Simulation summary

| Formula | Space group | System | Method | Remark | Result |
|---|---|---|---|---|---|
| clean TiN(100) surface | - | surface N atom (bonded to 5 Ti, and to Si of the adsorbate; 0.1 Å above the adsorbate-free surface's top heavy atom) beside the adsorbed product of the step SiH3(NSi2H6) → SiH3* + NSi2H6*, adsorption density 0.86 nm⁻² | r2SCAN on r2SCAN+rVV10 geometries | the program warned about the relaxation's electronic state; the product may have lower forms | Bader effective charge of nitrogen in the ground state -2.08 e; atoms-in-molecules (AIM) charge on N with the core vacancy present and its charge counted -1.66 e |
| wurtzite aluminum nitride | P63mc | Sc_Al–H_i, defect charge of +1 | r2SCAN | - | mean Bader charge per atom for 2 N atoms lying 3.3 Å from the defect center -2.39 e; mean Bader charge per atom for 3 Al atoms lying 3.9 Å from the defect center 2.40 e |
| clean Si(100)-p(2×2) with buckled dimers | - | N atom (in C8H21N2Si; bonded to H, C and Si, and to Si of the surface) of reacted SiH2(NHtBu)2 (split into C8H21N2Si (on Si) and H (on Si)), adsorption density 0.42 nm⁻² | r2SCAN on r2SCAN+rVV10 geometries | other products may be lower | Bader effective charge of nitrogen in the ground state -1.66 e; atoms-in-molecules (AIM) charge on N with the core vacancy present and its charge counted -1.47 e; core-hole-induced increase in the adsorbate's Bader electron count (overestimates CT) 0.47 |
| HfO2(-111) (monoclinic, clean surface) | - | N atom (in C6H18N3Zr; bonded to 2 C and Zr, and to Hf of the surface; one of 2 alike) of the adsorbed product of the step Zr(NMe2)4 → Zr(NMe2)3* + NMe2*, adsorption density 0.76 nm⁻² | r2SCAN on r2SCAN+rVV10 geometries | the product may have lower forms | Bader effective charge of nitrogen in the ground state -1.34 e; atoms-in-molecules (AIM) charge on N with the core vacancy present and its charge counted -1.23 e; core-hole-induced increase in the adsorbate's Bader electron count (overestimates CT) 0.24; full span of initial-state N 1s XPS shifts within the set of like atoms (highest − lowest) 0.28 eV |
| GaN(10-10) surface with every topmost Ga capped by one NH2 and every topmost N by one H | - | N atom (in H3N2; bonded to H and N, and to Ga of the surface; accepting an H bond from N) of the adsorbed product of the step NH2* + N2H4 → NHNH2* + NH3, adsorption density 1.01 nm⁻² | r2SCAN on r2SCAN+rVV10 geometries | the product may have lower forms | Bader effective charge of nitrogen in the ground state -0.93 e; atoms-in-molecules (AIM) charge on N with the core vacancy present and its charge counted -0.88 e; core-hole-induced increase in the adsorbate's Bader electron count (overestimates CT) 0.33 |